Computed values

We ran r2SCAN with a full core hole on an O atom (neighbours Zn at 1.98 Å (which has 5 O), Zn at 2.08 Å (6 O), In at 2.14 Å (5 O), In at 2.18 Å (5 O)) in amorphous In-Ga-Zn oxide (In:Ga:Zn = 3:1:1) (defect-free, quenched sample 8, 1 eV broadening, energy scale calibrated to ZnO's measured peak) (remark: not checked against measurements; a learned potential made the glass) and found that its peak cross-section of the O K-edge absorption (1st of 4 peaks) is 0.81 Mb, its peak cross-section of the O K-edge absorption (2nd of 4 peaks) is 0.88 Mb, its peak cross-section of the O K-edge absorption (3rd of 4 peaks) is 0.57 Mb and its peak cross-section of the O K-edge absorption (4th of 4 peaks) is 0.34 Mb.
We ran r2SCAN with half a core hole on an O atom (neighbours Ga at 2.11 Å (which has 5 O), In at 2.18 Å (6 O), In at 2.18 Å (6 O), In at 2.31 Å (5 O)) in amorphous ternary oxide containing indium and gallium in a mole ratio of 1 to 2 (defect-free, melt-quenched sample 2, broadened by 1 eV, energy scale aligned to the experimental peak of ZnO) (remark: not checked against measurements; a learned potential made the glass) and found that its peak cross-section of the O K-edge absorption (1st of 3 peaks) is 0.92 Mb, its peak cross-section of the O K-edge absorption (2nd of 3 peaks) is 0.94 Mb and its peak cross-section of the O K-edge absorption (3rd of 3 peaks) is 1.01 Mb.
We ran r2SCAN with a full core hole on an O atom (neighbours Ga at 1.88 Å (which has 4 O), Zn at 1.96 Å (4 O), In at 2.09 Å (4 O)) in non-crystalline In–Ga–Zn oxide with [In]:[Ga]:[Zn] = 2:1:1 (defect-free, melt-quenched sample 5, broadened by 1 eV, energy scale aligned to the experimental peak of ZnO) (remark: not checked against measurements; a learned potential made the glass) and found that its peak cross-section of the O K-edge absorption (1st of 2 peaks) is 0.90 Mb and its peak cross-section of the O K-edge absorption (2nd of 2 peaks) is 0.97 Mb.
When an O atom (neighbours Ga at 1.83 Å (which has 4 O), Ga at 1.89 Å (4 O), Zn at 2.02 Å (4 O)) in amorphous ternary oxide containing gallium and zinc in a mole ratio of 2 to 1 (defect-free, melt-quenched sample 1, broadened by 1 eV, energy scale aligned to the experimental peak of ZnO) is calculated with r2SCAN with half a core hole (remark: not checked against measurements; a learned potential made the glass), the peak cross-section of the O K-edge absorption (1st of 3 peaks) is 1.16 Mb, the peak cross-section of the O K-edge absorption (2nd of 3 peaks) is 0.58 Mb and the peak cross-section of the O K-edge absorption (3rd of 3 peaks) is 0.55 Mb.
We ran r2SCAN with half a core hole on an O atom (neighbours Ga at 1.84 Å (which has 4 O), Ga at 1.88 Å (5 O), Zn at 2.03 Å (4 O)) in non-crystalline In–Ga–Zn oxide with [In]:[Ga]:[Zn] = 1:2:1 (defect-free, melt-quenched sample 5, broadened by 1 eV, energy scale aligned to the experimental peak of ZnO) (remark: not checked against measurements; a learned potential made the glass) and found that its peak cross-section of the O K-edge absorption (1st of 2 peaks) is 1.35 Mb and its peak cross-section of the O K-edge absorption (2nd of 2 peaks) is 0.40 Mb.
When an O atom (neighbours In at 2.06 Å (which has 5 O), In at 2.17 Å (6 O), Zn at 2.17 Å (5 O), In at 2.18 Å (6 O)) in amorphous In-Ga-Zn oxide (In:Ga:Zn = 4:2:3) (defect-free, quenched sample 6, 1 eV broadening, energy scale calibrated to ZnO's measured peak) is calculated with LAK with a full core hole on r2SCAN geometries (remark: not checked against measurements; a learned potential made the glass), the peak cross-section of the O K-edge absorption (1st of 4 peaks) is 1.10 Mb, the peak cross-section of the O K-edge absorption (2nd of 4 peaks) is 0.62 Mb, the peak cross-section of the O K-edge absorption (3rd of 4 peaks) is 0.62 Mb and the peak cross-section of the O K-edge absorption (4th of 4 peaks) is 0.58 Mb.
When an O atom (neighbours Ga at 1.80 Å (which has 4 O), Zn at 1.91 Å (4 O), In at 2.39 Å (5 O)) in non-crystalline In–Ga–Zn oxide with [In]:[Ga]:[Zn] = 1:4:1 (defect-free, melt-quenched sample 8, broadened by 1 eV, energy scale aligned to the experimental peak of ZnO) is calculated with r2SCAN with half a core hole (remark: not checked against measurements; a learned potential made the glass), the peak cross-section of the O K-edge absorption (1st of 4 peaks) is 0.88 Mb, the peak cross-section of the O K-edge absorption (2nd of 4 peaks) is 1.15 Mb, the peak cross-section of the O K-edge absorption (3rd of 4 peaks) is 0.88 Mb and the peak cross-section of the O K-edge absorption (4th of 4 peaks) is 0.51 Mb.
We ran r2SCAN with half a core hole on an O atom (of a hydroxyl; neighbours Zn at 2.07 Å (which has 5 O), Zn at 2.13 Å (4 O), In at 2.36 Å (6 O); H at 0.968 Å; 0.97 Å from the defect) at interstitial H (charge +1; as a hydroxyl; nearest metals Zn at 2.5 Å, Zn at 2.5 Å, Zn at 2.7 Å, Zn at 2.7 Å and In at 2.8 Å) in amorphous ternary oxide containing indium and zinc in a mole ratio of 1 to 2 (1 eV broadening, energies calibrated against the measured ZnO peak) (remark: not checked against measurements; a learned potential made the glass) and found that its peak cross-section of the O K-edge absorption (1st of 4 peaks) is 1.07 Mb, its peak cross-section of the O K-edge absorption (2nd of 4 peaks) is 1.05 Mb, its peak cross-section of the O K-edge absorption (3rd of 4 peaks) is 0.54 Mb and its peak cross-section of the O K-edge absorption (4th of 4 peaks) is 0.53 Mb.
We ran LAK with a full core hole on r2SCAN geometries on the mean spectrum of 8 random O atoms in amorphous ternary oxide containing gallium and zinc in a mole ratio of 5 to 1 (defect-free, melt-quenched sample 7, broadened by 1 eV, energy scale aligned to the experimental peak of ZnO) (remark: not checked against measurements; a learned potential made the glass) and found that its peak cross-section of the O K-edge absorption (1st of 2 peaks) is 0.89 Mb and its peak cross-section of the O K-edge absorption (2nd of 2 peaks) is 0.87 Mb.
When an O atom (neighbours In at 2.10 Å (which has 5 O), In at 2.14 Å (5 O), In at 2.18 Å (5 O); 2.86 Å from the defect) at an O vacancy (charge +2; the missing O was bonded to 4 In; nearest metals In at 2.2 Å, In at 2.4 Å, In at 2.7 Å, In at 2.7 Å and In at 3.3 Å) in amorphous ternary oxide containing indium and gallium in a mole ratio of 3 to 1 (1 eV broadening, energies calibrated against the measured ZnO peak) is calculated with LAK with a full core hole on r2SCAN geometries (remark: not checked against measurements; a learned potential made the glass; includes a lasting rearrangement of the glass), the peak cross-section of the O K-edge absorption (1st of 3 peaks) is 0.85 Mb, the peak cross-section of the O K-edge absorption (2nd of 3 peaks) is 0.69 Mb and the peak cross-section of the O K-edge absorption (3rd of 3 peaks) is 0.78 Mb.
We ran LAK with a full core hole on r2SCAN geometries on an O atom (neighbours Ga at 1.82 Å (which has 4 O), Ga at 1.88 Å (4 O), In at 2.11 Å (5 O)) in non-crystalline In–Ga–Zn oxide with [In]:[Ga]:[Zn] = 1:3:2 (defect-free, melt-quenched sample 6, broadened by 1 eV, energy scale aligned to the experimental peak of ZnO) (remark: not checked against measurements; a learned potential made the glass) and found that its peak cross-section of the O K-edge absorption (1st of 4 peaks) is 1.09 Mb, its peak cross-section of the O K-edge absorption (2nd of 4 peaks) is 0.79 Mb, its peak cross-section of the O K-edge absorption (3rd of 4 peaks) is 0.58 Mb and its peak cross-section of the O K-edge absorption (4th of 4 peaks) is 0.37 Mb.
When an O atom (neighbours Ga at 1.88 Å (which has 5 O), In at 2.08 Å (5 O), In at 2.10 Å (6 O)) in amorphous In-Ga-Zn oxide (In:Ga:Zn = 3:2:1) (defect-free, quenched sample 8, 1 eV broadening, energy scale calibrated to ZnO's measured peak) is calculated with LAK with a full core hole on r2SCAN geometries (remark: not checked against measurements; a learned potential made the glass), the peak cross-section of the O K-edge absorption (1st of 4 peaks) is 0.84 Mb, the peak cross-section of the O K-edge absorption (2nd of 4 peaks) is 0.75 Mb, the peak cross-section of the O K-edge absorption (3rd of 4 peaks) is 0.74 Mb and the peak cross-section of the O K-edge absorption (4th of 4 peaks) is 0.74 Mb.